{"formula": "MgCd2Zn2Te5", "sg": "Imm2", "case": "(010) surface, 8.9 Å film", "xc": "PBEsol", "CBM depth below vacuum [eV]": 3.65}
{"formula": "AsGa2InP2(100) surface", "sg": "Imm2", "case": "6.1 Å slab", "xc": "PBEsol", "CBM depth below vacuum [eV]": 4.74}
{"formula": "MgO2Zn(10-10) surface", "sg": "R-3m", "case": "4.4 Å slab", "xc": "PBE", "CBM depth below vacuum [eV]": 3.28}
{"formula": "beta-GaSe", "case": "isolated sheet, 3L", "lab value": "GaSe (phase not stated): electron affinity 3.35 eV", "xc": "rev-vdW-DF2", "CBM depth below vacuum [eV]": 4.40}
{"formula": "GaNbO4(110) surface", "sg": "C2/m", "case": "7.2 Å slab", "xc": "r2SCAN", "CBM depth below vacuum [eV]": 3.62}
{"formula": "α-cristobalite SiO2", "sg": "P43212", "case": "(100) surface, 7.6 Å film", "lab value": "SiO2 (amorphous): electron affinity 0.9 eV (300 K, approximate)", "xc": "HSE06@PBE", "CBM depth below vacuum [eV]": 1.82}
{"formula": "GaO4P(100) surface", "sg": "I-4", "case": "9.9 Å slab", "xc": "PW91", "CBM depth below vacuum [eV]": 5.24}
{"formula": "Hf3S5Te", "sg": "R3", "case": "isolated sheet, 1L nanosheet", "xc": "PBE+D3(BJ)", "remark": "doubtful", "CBM depth below vacuum [eV]": 4.95}
{"formula": "Mg2SnS3", "sg": "Immm", "case": "(010) surface, 5.5 Å film", "xc": "r2SCAN", "CBM depth below vacuum [eV]": 2.65}
{"formula": "O5Ta2(010) surface", "sg": "Cmmm", "case": "6.5 Å slab", "lab value": "O5Ta2 (phase not stated): electron affinity 3.3 eV", "xc": "HSE06@PBE", "CBM depth below vacuum [eV]": 3.03}
{"formula": "NbO5V(010) surface", "sg": "Cm", "case": "5.6 Å slab", "xc": "PBEsol", "CBM depth below vacuum [eV]": 4.88}
{"formula": "BrClTl2(11-20) surface", "sg": "R-3m", "case": "4.5 Å slab", "xc": "vdW-DF-C09", "CBM depth below vacuum [eV]": 2.01}
{"formula": "GeO4Si(100) surface", "sg": "Pmn21", "case": "4.2 Å slab", "xc": "PBEsol", "CBM depth below vacuum [eV]": 6.92}
{"formula": "ilmenite-type O3SnZn(0001) surface", "sg": "R-3", "case": "18.7 Å slab", "xc": "PBEsol", "CBM depth below vacuum [eV]": 5.22}
{"formula": "O2Ti(010) surface", "sg": "Pnma", "case": "5.7 Å slab", "lab value": "O2Ti (phase not stated): electron affinity 4.2 eV (approximate, solar cell photoanode)", "xc": "PBE", "CBM depth below vacuum [eV]": 4.39}
{"formula": "β-Sn3N4", "sg": "P63/m", "case": "(0001) surface, 8.6 Å film", "xc": "r²SCAN+rVV10", "CBM depth below vacuum [eV]": 5.65}